DFT results

We ran MACE-MPA-0 (machine-learned potential) on MgRh3B (Amm2) and found that its bulk modulus B0 is 172 GPa.
We ran HISS on Hf₂Mn₃Ga (R3̄m, rhombohedral) and found that its bulk modulus B0 is 161 GPa.
We ran PBEsol on Cu₂CdSnSe₃Te (Cm, monoclinic) and found that its bulk modulus B0 is 59 GPa.
We ran PBEsol on Ru₂Ni₂Co (Immm, orthorhombic) and found that its bulk modulus B0 is 278 GPa.
We ran HSE06 on BaSrS₂O₈ (R3̄, rhombohedral) and found that its bulk modulus B0 is 44 GPa.
When Hf2TiSe6 (R-3) is calculated with rVV10, the bulk modulus B0 is 36 GPa.
We ran LDA on Nb₆RhPt (Pm3̄, cubic) and found that its bulk modulus B0 is 233 GPa.
We ran PET-OMat-S (machine-learned potential) on ScTiRe₄ (F4̄3m, cubic) and found that its bulk modulus B0 is 234 GPa.
When Rh₇Pt (Fm3̄m, cubic) is calculated with PBEsol, the bulk modulus B0 is 296 GPa.
We ran PET-MAD-S 1.6 (machine-learned potential) on Mg₇Se₃Te₄ (R3m, rhombohedral) and found that its bulk modulus B0 is 40 GPa.
We ran PBEsol on Zr3TiAu4Al4 (C2/m) and found that its bulk modulus B0 is 134 GPa.
When KCu3O2 (P2) is calculated with MACE-MPA-0 (machine-learned potential), the bulk modulus B0 is 49 GPa.